We ran PET-MAD, by classical dynamics on Sn5Te7 [C2/m] (temperature: 800) and found that its mean linear thermal expansion coefficient from 300 to 800 K by molecular dynamics with a universal interatomic potential is 22.4 ×10⁻⁶ K⁻¹.